{"formula": "Pt4Zn3In", "sg": "I4/mmm, No. 139", "xc": "r2SCAN meta-GGA", "calculated fundamental gap including spin–orbit effects [eV]": 0.00}
{"formula": "AgIn3P2Te2", "sg": "P-4m2, No. 115", "xc": "r2SCAN+rVV10", "me* (∥ ab) [mₑ]": 0.058, "effective electron mass in the c direction [mₑ]": 0.082}
{"formula": "RbLiFe2Cl8", "sg": "C2/m, No. 12", "xc": "HSE06 hybrid DFT", "calculated min. direct gap [eV]": 3.59}
{"formula": "Sr3Pd4Ga2", "sg": "C2/m, No. 12", "xc": "r2SCAN meta-GGA", "Im ε_inter at ħω = 3 eV": 5.8, "Im ε_inter at ħω = 5 eV": 3.9}
{"formula": "Li4IrTcO6", "sg": "C2, No. 5", "xc": "r2SCAN meta-GGA", "electron effective mass along an axis tilted 6 degrees from [101] [mₑ]": 4.4, "electron effective mass along an axis tilted 6 degrees from [10−1] [mₑ]": 8.8, "electron effective mass me* along the b direction [mₑ]": 14}
{"formula": "Mg5Pd6Sn", "sg": "Cmmm, No. 65", "xc": "r2SCAN meta-GGA", "mean Mg Bader volume [Å^3]": 5.6, "mean Pd Bader volume [Å^3]": 24.5, "mean Sn Bader volume [Å^3]": 18.2}
{"formula": "brannerite-type manganese metavanadate", "sg": "C2/m, No. 12", "xc": "r2SCAN+U", "elastic constant C11 [GPa]": 146, "elastic constant C12 [GPa]": 90.3, "elastic constant C13 [GPa]": 39.3, "elastic constant C22 [GPa]": 251, "elastic constant C23 [GPa]": 73.0, "elastic constant C33 [GPa]": 99.0}
{"formula": "LaRh6Sn4", "sg": "P-6m2, No. 187", "xc": "r2SCAN meta-GGA", "colour parameter L*": 78, "a* (CIELAB colour)": -1, "b* value": 4, "colour coordinate C* (CIELAB)": 4}
{"formula": "C12H26N6O8", "sg": "P-1, No. 2", "xc": "r2SCAN+rVV10 shifted to the HSE06 gap", "direct-transition absorption onset at α = 1 × 10⁴ cm⁻¹ [eV]": 6.67, "calculated energy difference ΔE (absorption onset minus band gap) [eV]": 0.09, "direct-transition absorption onset at α = 10 × 10⁴ cm⁻¹ [eV]": 7.01, "linear absorption coefficient (direct transitions, 589 nm) [per μm]": 0.00, "ideal PCE at 0.5 μm absorber thickness (direct transitions only) [%]": 0.0}
{"formula": "K3FeAs2", "sg": "Ibam, No. 72", "xc": "r2SCAN+rVV10", "magnetic moment per atom [μ_B/atom]": 0.0}
{"formula": "Rb2Ni2PoO6", "sg": "C2/m", "xc": "r2SCAN+U shifted to the HSE06 gap", "calculated energy difference ΔE (absorption onset minus band gap) [eV]": 0.57, "direct-transition absorption onset at α = 10 × 10⁴ cm⁻¹ [eV]": 3.84, "linear absorption coefficient (direct transitions, 589 nm) [per μm]": 0.00, "ideal PCE at 0.5 μm absorber thickness (direct transitions only) [%]": 3.7}
{"formula": "TaNiRu", "sg": "Cm", "xc": "r2SCAN meta-GGA", "remark": "metallic, and in good metals electrons carry most of the heat", "Pugh ratio (K/G)": 3.15, "P-wave velocity VP [km s⁻¹]": 5.20, "shear sound velocity [km s⁻¹]": 2.46, "Debye velocity [km s⁻¹]": 2.77, "ΘD [K]": 342, "minimum lattice contribution to the thermal conductivity [W m⁻¹ K⁻¹]": 0.97}
{"formula": "ScRuIrGa", "sg": "Pmmm, No. 47", "case": "193Ir Mössbauer effect", "xc": "r2SCAN meta-GGA", "δ(Ir) relative to metallic Ir [mm/s]": -0.03}
{"formula": "Pt3Al", "sg": "Pm-3m, No. 221", "xc": "r2SCAN meta-GGA", "mean Bader charge on platinum atoms [e]": -0.72, "mean Bader charge on aluminum atoms [e]": 2.17}
{"formula": "Zn2SnF6", "sg": "P-31m", "xc": "r2SCAN meta-GGA", "elastic constant C11 [GPa]": 121, "elastic constant C12 [GPa]": 73.3, "elastic constant C13 [GPa]": 62.9, "elastic constant C33 [GPa]": 79.2, "elastic constant C44 [GPa]": 30.9, "elastic constant C15 [GPa]": -10.8}
{"formula": "La5Ir2Au", "sg": "I4/mcm", "xc": "r2SCAN meta-GGA", "density of states at the Fermi energy [per eV per atom]": 1.13}
{"formula": "CrMnCoSi", "sg": "F-43m, No. 216", "xc": "r2SCAN meta-GGA", "reflectance dip wavelength [nm]": 660, "dip reflectance [%]": 44}
{"formula": "TlAcOBr2", "sg": "P4/nmm", "xc": "r2SCAN + SOC", "valence-band spin-splitting energy [meV]": 0.00, "linear spin-splitting coefficient for holes [eV Å]": 0.00, "conduction-band spin splitting [meV]": 0.00, "conduction-band spin-splitting coefficient α [eV Å]": 0.00}
{"formula": "K2NdAcO4", "sg": "P2/m, No. 10", "xc": "r2SCAN meta-GGA", "E(VB) − E(VB−1) [eV]": 0.10}
{"formula": "CaLa3Zn4", "sg": "P4/mmm, No. 123", "xc": "r2SCAN meta-GGA", "abs. cross section per particle volume (small sphere in water, 400–700 nm) [μm²/μm³]": 23, "abs. cross section per particle volume (small sphere in water, 700–1350 nm) [μm²/μm³]": 5.7}
{"formula": "AgMg3Cl8", "sg": "C2/m, No. 12", "xc": "r2SCAN+rVV10 shifted to the HSE06 gap", "calculated energy difference ΔE (absorption onset minus band gap) [eV]": 0.06, "direct-transition absorption onset at α = 10 × 10⁴ cm⁻¹ [eV]": 1.53, "linear absorption coefficient (direct transitions, 589 nm) [per μm]": 6.4, "ideal PCE at 0.5 μm absorber thickness (direct transitions only) [%]": 29.6}
{"formula": "LaRh2Sn2", "sg": "P4/nmm", "xc": "r2SCAN meta-GGA", "Im ε_inter at ħω = 0.5 eV": 66, "Im ε_inter at ħω = 0.75 eV": 54, "Im ε_inter at ħω = 1 eV": 35, "Im ε_inter at ħω = 1.25 eV": 21, "Im ε_inter at ħω = 1.5 eV": 16, "Im ε_inter at ħω = 2 eV": 15}
{"formula": "KCu2InCl6", "sg": "R-3, No. 148", "xc": "r2SCAN+rVV10", "effective mass of holes in the a–b plane [mₑ]": 5.1}
{"formula": "K6PdF12", "sg": "R-3", "xc": "r2SCAN meta-GGA", "ΔHf [eV per atom]": -2.3}